DFT results

Calculations on PCl3/Cu(111), clean surface (associative (non-dissociative) adsorption at 1.14 nm⁻²) with vdW-DF2 (remark: at best metastable, as a reacted form is lower in r2SCAN+rVV10) yield a shortest adsorbate–surface P–Cu distance of 2.44 angstrom.